* rhombohedral BiI3, europium substitutional on bismuth: r2SCAN+rVV10 with HSE06 band edges (remark: further charges may be stable) zero-phonon energy for electron capture at a centre of charge 0 1.81 eV, relaxation energy for electron capture in charge state 0 0.30 eV, average vibrational quantum for electron capture by a centre of charge 0 13 meV, lower bound on the Huang–Rhys factor S for electron capture in charge state 0 22.9, classical energy barrier to non-radiative electron capture by the defect in charge state 0 1.89 eV, emission peak energy for radiative electron capture in charge state 0 1.51 eV